Simulation summary

Q: What does PBEsol give for a Re dopant on a Sn site in orthorhombic Ca2SnO4 (calcium orthostannate) (Pbam) (site fraction 1/4)?
A: The substitution energy is 1.9 eV.